DFT results

amorphous Al2O3 with 7.2 F atoms/nm², surface Al atom (bonded to 2 F and O, and to F of the adsorbate; level with the adsorbate-free surface's top heavy atom) beside reacted CF2 (split into CF (on Al and O) and F (on Al)), surface concentration Γ = 0.90 nm⁻² by r2SCAN ΔSCF on r2SCAN+rVV10 geometries (remark: its lab check passed, but had no case like this; one small patch, and a learned potential made the glass; the surface is metastable, as it has a lower form; its calibration, in a metal, may not carry over; other products may be lower) → core-level Al 2p3/2 binding energy (from the vacuum level of the adsorbate-free surface, calibrated to one measured line) 81.30 eV
AlN(0001), with three F for every four top Al atoms, surface Al atom (bonded to 3 N and F; 1.8 Å below the adsorbate-free surface's top heavy atom) beside intact adsorbed HF, coverage 1.00 per nm² by HSE06 ΔSCF on r2SCAN+rVV10 geometries (remark: its lab check passed, but had no case like this; the slab has an unscreened polarization field; partly dissociated, with a bond stretched by over 18%; the slab's own field lowers the top's lines by roughly 0.55 eV against the substrate's; its calibration, in a metal, may not carry over; a bond of the surface opens) → core-level Al 2p3/2 binding energy (from the vacuum level of the adsorbate-free surface, calibrated to one measured line) 81.07 eV